Calculated properties

| Formula | Space group | System | Method | Remark | Result |
|---|---|---|---|---|---|
| ordered Hf0.5Zr0.5O2 | #7 | complex formed by Al substituting for Zr and W substituting for Hf, polar orthorhombic phase, Hf and Zr in alternate (001) planes, charge -1, spin 1, about C1 symmetry, nucleus: Zr with 7 O at 2.04 to 2.28 Å, 3.46 Å from the atom with the most spin | HSE | not checked against measurements | quadrupole interaction constant eQV_zz/h for zirconium-91 21.8 MHz; asymmetry parameter η 0.67 |
| Y interstitial in a-SiBCN with 8% H | - | total charge +1, E_F halfway between the band edges, sample mean over cells with the metal at each cell's lowest-energy site | r²SCAN | not checked against measurements; the glass is a bond-switching model; the guest binds to a flaw of the glass in some cells; the glass settled further in some cells | formation energy in the Y-rich limit (bulk Y reference) -3.61 eV; E_sol vs. isolated Y atom -7.72 eV |
| single Bi adatom on the Ta(110) surface | - | - | GGA-PBEsol | the same calculation in r2SCAN+rVV10 missed its lab check on barriers | adatom migration barrier for hopping in the most favorable direction 0.376 eV |
| reaction SiH2Cl2* → SiH2Cl* + Cl* on Si-terminated PtSi(011) (axes b < a < c) precovered with 6.3 Cl per nm² | - | in-plane cell area 1.58 nm² | optB88-vdW//rev-vdW-DF2 | the same calculation in rev-vdW-DF2 missed its lab check on clean surfaces' barriers; the surface itself rearranges; the barrier may be too high, as the path starts above the reactants' lowest state; the layer rearranges into a higher form than its reference, and a lower one may exist | reaction barrier measured from the adsorbed reactant 2.34 eV |
| gas-phase protolysis Mo((CH3)3CN)2Cl2 + HCOOH → Mo((CH3)3CN)2(HCOO)Cl + HCl | - | - | transition-state theory with Eckart tunneling on ωB97M-V//ωB97X-D3(BJ) | this method missed its lab check on rates; a lower saddle may exist | decadic logarithm of the reaction rate constant in cm³ per molecule per second at 100 °C in the high-pressure limit -18.7; decadic logarithm of the reaction rate constant in cm³ per molecule per second at 200 °C in the high-pressure limit -18.0; decadic logarithm of the reaction rate constant in cm³ per molecule per second at 300 °C in the high-pressure limit -17.4; decadic logarithm of the reaction rate constant in cm³ per molecule per second at 400 °C in the high-pressure limit -17.0 |
| amorphous In-Zn oxide (In:Zn = 5:1) | - | In atom (bonded to 6 O; 3.32 Å from the defect) at an O vacancy with one H 2.1 Å away (charge -1; as H on metal; the missing O was bonded to 3 In; the metals nearest to the vacant site are In at 1.7 Å, In at 1.8 Å, In at 2.2 Å, In at 3.6 Å and In at 3.9 Å) | r²SCAN | such values missed their lab check, which had only other elements; a learned potential made the glass; the structure isn't a minimum in HSE06; metals trap two of the electrons, and in HSE06 such forms are almost never as stable as charge +1 | quadrupole coupling constant C_Q of ¹¹⁵In 279 MHz; electric field gradient asymmetry parameter 0.88 |
| 6L WSe2 (AbA/BcB/CaC/AbA/BcB/AbA) | - | stacking listed bottom to top, anions in uppercase | rev-vdW-DF2 | not checked against measurements | VBM relative to the vacuum level above -5.075 eV; E_C − E_vac,top -4.096 eV |
| detachment of trimethylenemethane from Ru(tmm)(CO)3 to form Ru(CO)3 on Ru(0001) (reactant and both products adsorbed) | - | tmm: trimethylenemethane | harmonic transition-state theory on r²SCAN+rVV10//rev-vdW-DF2 | the same calculation in rev-vdW-DF2 missed its lab check on barriers; a ligand is bound by another atom than usual; DFT didn't follow the whole path | log10 of the reverse rate constant in s⁻¹ at 300 °C, per site at unit coverages -0.6 |